Simulation summary

crystal, space group, theory, density of electronic states at ε_F [per eV per atom]
MnRu, Pm-3m, r2SCAN, 0.48
monoclinic Mg₅Ru, C2/m, r2SCAN, 0.41
tetragonal B₂CoRh₅Sc₂, P4/mbm, r2SCAN, 0.49
tetragonal Ge₂Ho₂Mg, P4/mbm, r2SCAN, 0.25